Q: What does HSE give for monoclinic Hf$_{2}$Ta$_{2}$Se$_{2}$Te$_{5}$S (Cm, #8) (remark: doubtful: it includes the strain energy of another functional's geometry)?
A: The E$_{f}$ is -0.91 eV atom⁻¹.